Simulation summary

ZrSiO4 (space group I41/amd), Pb on Zr's site
functional: r²SCAN
Q_Bader(Pb), q = 0: 2.38 e
Q_Bader(Pb), q = -1: 1.92 e
Q_Bader(Pb), q = -2: 1.51 e